First-principles data

## tetragonal HfNb3S8 (I-42m)
r²SCAN results
remark: doubtful
near-Fermi-level density of states (DOS, window half-width ≈ 0.4 eV): 0.735 states/eV per atom

## hexagonal CeNi5 (P6/mmm), P = 12 GPa, starting from the Cccm phase
PBEsol results
near-Fermi-level density of states (DOS, window half-width ≈ 0.4 eV): 1.180 states/eV per atom
spin polarization near the Fermi level: -12.49 %
highest spin magnetic moment among all atomic sites: 0.181 μB
enthalpy relative to the P6/mmm phase: -0.010 meV atom⁻¹